Computed values

Hf<sub>7</sub>TiIr<sub>4</sub> in Cm, monoclinic, pair in the far arrangement by HSE06 → electronic DOS in a window of about ±0.4 eV centered on the Fermi energy 0.274 states/eV per atom